First-principles data

Tl₅Se₂Br (I4/mcm) was studied in r²SCAN and r²SCAN+rVV10, where its static permittivity equals 37.7.